Calculated properties

| crystal | symmetry | case | functional | remark | result |
|---|---|---|---|---|---|
| tetragonal Rb2PoCl6 | I4/m | - | LDA (VWN) | doubtful | reciprocal of the direction-averaged inverse hole effective mass 2.773 mₑ |
| (110)-oriented tetragonal Sc2MoMn surface | P4mm | t_film = 6.4 Å | HISS | - | theoretical energy gap 0.0 eV |
| tetragonal Zr3Au2In | P4/mmm | - | GGA-PBEsol | - | N(E) within ~0.4 eV of EF 0.884 states/eV per atom |
| monoclinic ordered Pd2NiSi3.5Ge0.5 | Cm | - | GGA-PBEsol | doubtful: the cells may differ in a second way, such as a distortion that only some of them made, so their differences needn't come from the stated change | mixing energy relative to Pd2NiGe4 and Pd2NiSi4 in the R-3m structure 1.078 meV per atom |
| Zr3O | R-3c | Cl substituting for O, 1 in 8 | GGA-PBEsol | - | N(E) within ~0.4 eV of EF 0.651 states/eV per atom |
| (010)-oriented monoclinic Ba2ThCu2S5 surface | C2/m | t_film = 6.1 Å | PET-MAD-S 1.6 (machine-learned potential) | - | surface energy σ 1.0 J/m^2 |
| Mg15PTe16 | R3m | - | DD-r2SCANH | - | theoretical widest gap in the density of states around EF 1.877 eV; theoretical E_gap (HOMO-LUMO) 1.877 eV; max. atomic spin moment ms 0.299 μB |
| (10-10)-oriented hexagonal Mg3PtAl3Ge2 surface | P-62m | t_film = 11.7 Å | r2SCAN+SOC | - | surface energy σ 0.9 J/m^2 |
| monoclinic ordered MoS0.5Se1.25Te0.25 | Pm | vanadium substitutional on Mo (next to 2 S, 3 Se and 1 Te), 1/16 substitution | GAM | doubtful: it includes the strain energy of another functional's geometry | energy of substitution 0.3 eV |
| rhombohedral Al7PAs6 | R3m | neutral Al-on-As antisite defect (site 5 of 6), 42-atom supercell | GGA-PBEsol | - | theoretical E_gap (HOMO-LUMO) 0.000 eV |
| monoclinic SnZrBr6 | C2/m | - | rVV10 | - | ΔEf -1.4 eV atom⁻¹ |
| (11-20)-oriented trigonal MgInVCl6 surface | P312 | t_film = 12.6 Å | N12-SX | - | max. atomic spin moment ms 1.824 μB |